Calculated properties

orthorhombic Mo2C (Pbcn, no. 60), dilute U solute | r²SCAN | solution energy of U on the Mo site: 1.23 eV | heat of solution of uranium on the molybdenum sublattice at the solubility limit: 2.03 eV | relaxation volume of U on the Mo site: 9.1 Å^3